[r2SCAN] stack of monoclinic HfO2(010) between W(110) electrodes, interface 1 (remark: one small model of the interface; the same calculation in HSE06 failed its lab check): electron barrier from the Fermi level to the oxide's CBM = 1.04 eV